PBEsol gives Ba4SeTe3 (space group Cmmm, #65) a hole mass (harmonic mean over directions) of 0.412 m_e, a shear modulus (Hill average) of 18.87 GPa, a Young's modulus (Hill average) of 47.74 GPa, a Poisson's ratio (Hill average) of 0.265, a longitudinal speed of sound in a polycrystal of 3.358 km/s and a transverse speed of sound in a polycrystal of 1.900 km/s.

WC predicts that Cu2AlFeS4 (space group I-4, #82) has a net magnetic moment of 0.53 μB per atom.

LDA gives the MgCu2SiS2Se2 (110) surface (space group Fmm2, #42) (8.3 Å film) a calculated smallest direct gap of 0.750 eV.

r2SCAN predicts that an Au_Sn⁰ center in SrAu4Sn (space group F-43m, #216) (24-atom cell, from the pure elements) (remark: doubtful) has a formation energy of -0.09 eV.

HSE06 gives CaLaIrCu (space group Amm2) a density of states within about 0.2 eV of the Fermi level of 0.465 states/eV per atom and a mean Fermi velocity of 4.935 10⁵ m/s.

HSE06 predicts that the PtAgBi2 (11-20) surface (space group P-3m1, #164) (8.9 Å film) has a work function of 4.37 eV.

vdW-DF-cx predicts that the Y3NbRu4 (110) surface (space group P4/mmm, #123) (11.6 Å film) has a density of states within about 0.2 eV of the Fermi level of 0.772 states/eV per atom.

HSE06 gives the FeCo4Ni (11-20) surface (space group P3m1, #156) (7.4 Å film) (remark: doubtful: the run may have ended in a false, metastable or unconverged electronic or spin state) a work function of 4.23 eV.

PBEsol predicts that In4BiSb3 (space group P-43m, #215) has a calculated band gap of 0.00 eV.

MVS predicts that scheelite-type holmium vanadate has a largest spin moment on one atom of 3.969 μB.

HSE06 gives a Ti_Zr center in ZrInSb2 (space group Amm2, #38) (1 in 6) (remark: doubtful: it includes the strain energy of another functional's geometry) a substitution energy of 1.17 eV.

PBEsol predicts that SnPbGe10S2Se10 (space group Cm) (remark: doubtful: it relaxed to a cell whose proportions differ from the given one's by over 8%) has a formation energy of -0.29 eV per atom.

HSE06 gives the (100) surface of TaV4Ga3 (space group Immm) (8.5 Å film) a calculated band gap of 0.00 eV.

r2SCAN predicts that a Pb_Tl center in Tl2TcF6 (space group P-3m1, #164) (1 in 6) has a lattice constant a of 5.938 Å, a lattice constant c of 4.677 Å and a mean distance from the doped site to its 12 nearest neighbours of 2.840 Å.

MS-B86bl gives a P_C center (site 3 of 3) in Ti3VAl2C2 (space group P-3m1, #164) (8.33% P) a density of states within about 0.4 eV of the Fermi level of 0.461 states/eV per atom.

PBEsol predicts that a neutral Co vacancy in CoZnSnO4 (space group Imma) (28-atom cell, from the pure elements) (remark: doubtful) has a formation energy of -0.44 eV.

r2SCAN predicts that the (010) surface of HfMoN2 (space group Pnma) (6.0 Å film) has a work function of 3.88 eV.

HSE06 predicts that a Mo_V center in CsVCl6 (space group F-43m, #216) (1 in 4) has a calculated widest gap near the Fermi level of 1.024 eV, a calculated gap between filled and empty levels of 0.959 eV, a net spin moment of the cell of 1 μB and a largest spin moment on one atom of 0.882 μB.

r2SCAN predicts that a Co_Rh center in HfRhNi2 (space group P4/mmm, #123) (1 in 8) has a lattice constant a of 3.744 Å, a lattice constant c of 3.823 Å, a mean distance from the doped site to its 12 nearest neighbours of 2.640 Å and a change in volume per atom of -0.724 %.

r²SCAN+SOC predicts that a Ti_Pd⁰ center (14-fold site) in Ti3Pd4 (space group R-3, #148) (28-atom cell, Pd-rich) has a formation energy of 2.36 eV.

MACE-MPA-0 (machine-learned potential) predicts that the CoPt2 (100) surface (space group I4/mmm, #139) (6.7 Å film) has a surface energy of 2.11 J/m².

PBEsol predicts that a neutral Ge vacancy (site 2 of 7) in Sn4Si4CGe7 (space group Pm) (32-atom cell) has a density of states within about 0.4 eV of the Fermi level of 0.258 states/eV per atom.

MVS gives the Ru3RhPt2 (11-20) surface (space group P3m1, #156) (8.1 Å film) a density of states within about 0.2 eV of the Fermi level of 1.474 states/eV per atom.

HSE06 gives Y2Pt3AgGe4 (space group P-4m2, #115) a density of states within about 0.4 eV of the Fermi level of 0.330 states/eV per atom.

PET-OMAD-S (machine-learned potential) predicts that SrCa2MgAu4 (space group R-3m, #166) has a formation energy of -0.66 eV per atom.

MEAM (force field) predicts that V2Pd3 (space group Cmcm, #63) has a volume of 14.4 Å³ per atom.

PET-OMat-S (machine-learned potential) gives CrPd8 (space group I4/mmm, #139) (remark: not the ground state) an elastic constant C44 of 81.69 GPa, a Poisson's ratio (Hill average) of 0.338, a longitudinal speed of sound in a polycrystal of 4.519 km/s, a transverse speed of sound in a polycrystal of 2.236 km/s and an elastic Debye temperature of 304.4 K.

r2SCAN predicts that CoPt3Ni2Cu2Al8 (space group I4mm, #107) has a net magnetic moment of 0.08 μB per atom.

PBEsol gives Ir3PtAl4 (space group P4/mmm, #123) a formation energy of -0.93 eV per atom.

PBEsol+D3(BJ)-ATM predicts that a Cd_Al center in MgZrRhAl (space group F-43m, #216) (1 in 8) has a substitution energy of 1.19 eV.

PET-OMAD-S (machine-learned potential) predicts that a V_Te⁰ center (site 1 of 4) in Ga8Te4Se3S (space group P1, #1) (32-atom cell, from the pure elements) (remark: doubtful: it includes the strain energy of another functional's geometry) has a formation energy of 2.31 eV.

r2SCAN gives PdCu2Au4 (space group P4/mmm, #123) a volume of 16.4 Å³ per atom.